Simulation summary

| Formula | Space group | System | Functional | Remark | Defect's donor level by HSE06, below the conduction-band bottom [eV] | Defect's deepest level by HSE06, from the nearer band edge [eV] |
|---|---|---|---|---|---|---|
| As2Te2S | #166 | chlorine at the sulfur position | a hydrogen-like model (on r2SCAN+rVV10's band mass) | a hydrogen-like estimate | 0.00 | 0.00 |